Calculated properties

* Li₂GeSe₃ in Cc: SCAN+rVV10 (remark: doubtful: it includes the strain energy of another functional's geometry) ΔH_f -0.88 eV/atom